When the reaction Al(CF3COO)2* + F* → Al vacancy + AlF(CF3COO)2(g) at a top Al atom (originally bonded to 3 O and 3 F) on (0001) surface of fluorinated α-Al2O3, 15.3 F atoms/nm² (periodic surface cell, 1.37 nm² in area) is calculated with HSE06-D3(BJ)//r2SCAN+rVV10 (remark: not checked against measurements; a state may be metastable), the etch product desorption energy is 2.74 eV.